## SiO2 (amorphous, surface OH: 4.1 nm⁻²), band of the Si-O stretch of OH bonded to Si (mixed with the motion of the slab's own bonds; the lower in wavenumber of 2 such; 4 modes per cell) at the reacting site before the step O-H* + SiMe2(NMe2)2 → O-SiMe(NMe2)2* + CH4, 1.5 nm² per periodic cell
r2SCAN+rVV10 results
remark: one small patch, and a learned potential made the glass
mean bond length ⟨r⟩ of the stretching bonds: 1.621 angstrom
k∥ (Cartesian, interatomic, along the bond): 27.8 eV/Å²
band composition (share of the assigned motion): 73 %